Calculated properties

At the r2SCAN level, a substitutional bismuth impurity at the manganese site in Mn₂O₈V₃ in C2/m, monoclinic (1 in 4) shows an a of 10.82 angstrom, a b-axis lattice constant of 5.899 angstrom, a c-axis length of 4.918 angstrom, an average distance from the dopant site to its 6 nearest neighbors of 2.336 angstrom and a ΔV_atom/V_atom of 4.966 %.

According to r2SCAN, La₂NiRu₃ in R-3m, rhombohedral has an a of 5.299 angstrom, a c-axis length of 13.48 angstrom, a crystal density of 9.723 g/cm3, a mean nearest-neighbor separation of 2.817 angstrom and a mean bond length at the Ru site for 6-fold coordination of 2.672 angstrom.

According to r2SCAN, a substitutional iridium impurity at the calcium site in rock-salt calcium oxide in Fm-3m, cubic (1 in 16) has an a of 4.768 angstrom, an average distance from the dopant site to its 6 nearest neighbors of 2.355 angstrom and a ΔV_atom/V_atom of -1.670 %.

According to r2SCAN, Co substituting for Ag in AgAlO2 in P63/mmc (1 in 8) has an a of 2.876 angstrom, a c-axis length of 12.16 angstrom, an average distance from the dopant site to its 2 nearest neighbors of 1.932 angstrom and a ΔV_atom/V_atom of -1.008 %.

At the r2SCAN level, a substitutional gallium impurity at the tungsten site in WO₃ (tungsten trioxide) in P4/nmm, tetragonal (1 in 8) shows an a of 5.368 angstrom, a c-axis length of 3.871 angstrom, an average distance from the dopant site to its 6 nearest neighbors of 1.943 angstrom and a ΔV_atom/V_atom of -0.484 %.

At the HSE06 level, AgGaSe₄Zn₂ in Fmm2, orthorhombic shows an a of 8.269 angstrom, a b-axis lattice constant of 8.272 angstrom, a c-axis length of 11.25 angstrom, a crystal density of 5.387 g/cm3, a mean nearest-neighbor separation of 2.460 angstrom and a mean bond length at the Ga site for 4-fold coordination of 2.417 angstrom.

According to r2SCAN, a substitutional ruthenium impurity at the germanium site in α-germanium telluride (1 in 16) has an a of 4.143 angstrom, a c-axis length of 10.96 angstrom, an average distance from the dopant site to its 6 nearest neighbors of 2.769 angstrom and a ΔV_atom/V_atom of -3.084 %.

According to r2SCAN, CoMo₂Ru₃ in Cm, monoclinic has an a of 4.711 angstrom, a b-axis lattice constant of 2.717 angstrom, a c-axis length of 12.95 angstrom, a crystal density of 11.10 g/cm3, a mean nearest-neighbor separation of 2.638 angstrom and a mean bond length at the Co site for 12-fold coordination of 2.662 angstrom.

According to r2SCAN, FeNiTi₄ in Cmmm, orthorhombic has an a of 4.207 angstrom, a b-axis lattice constant of 9.684 angstrom, a c-axis length of 4.195 angstrom, a crystal density of 5.947 g/cm3, a mean nearest-neighbor separation of 2.578 angstrom and a minimum interatomic distance of 2.573 angstrom.

According to r2SCAN, Mg₅Sb in Cmmm, orthorhombic has an a of 4.382 angstrom, a b-axis lattice constant of 14.03 angstrom, a c-axis length of 4.405 angstrom, a crystal density of 2.985 g/cm3, a mean nearest-neighbor separation of 3.107 angstrom and a minimum interatomic distance of 3.107 angstrom.

At the r2SCAN+D3(BJ) level, a substitutional indium impurity at the titanium site in S₆SnTi₂ in P-31m, trigonal (1 in 6) shows an a of 6.169 angstrom, a c-axis length of 5.664 angstrom, an average distance from the dopant site to its 6 nearest neighbors of 2.590 angstrom and a ΔV_atom/V_atom of 0.936 %.

At the r2SCAN level, a substitutional chromium impurity at the zirconium site (8-fold site) in Mn5Si3-type Si₃Zr₅ in P6₃/mcm, hexagonal (1 in 20) shows an a of 7.946 angstrom, a c-axis length of 5.516 angstrom, an average distance from the dopant site to its 8 nearest neighbors of 2.697 angstrom and a ΔV_atom/V_atom of -2.260 %.